DFT-r2SCAN run on an extra Bi atom in amorphous Ta4N, relaxed from the largest voids, mean over sites (remark: a learned potential made the glass) finished: Bi Bader charge in the transition state for the lowest-barrier migration hop = -0.76 e, Bader atomic volume of Bi at the saddle point of the lowest-barrier jump = 24.8 Å3, on-site magnetic moment of bismuth at the saddle point of the lowest-activation-energy hop = 0 μB, distance between Bi and the closest neighboring atom at the saddle point of the lowest-barrier jump = 2.66 angstrom
DFT-r2SCAN run on Bi substituting for Ta in amorphous Cu50Ta50, site-averaged (remark: a learned potential made the glass) finished: Bader effective charge of Bi, positive for electron loss = -0.47 e, atomic volume of Bi from Bader analysis = 22.3 Å3, m_Bi = 0 μB, separation of the bismuth atom from its closest neighbor = 2.64 angstrom
DFT-r2SCAN run on Bi on Ru's site in amorphous Ru50Ti50, mean over sites (remark: a learned potential made the glass) finished: Bader effective charge of Bi, positive for electron loss = -0.62 e, atomic volume of Bi from Bader analysis = 23.2 Å3, m_Bi = 0 μB, separation of the bismuth atom from its closest neighbor = 2.67 angstrom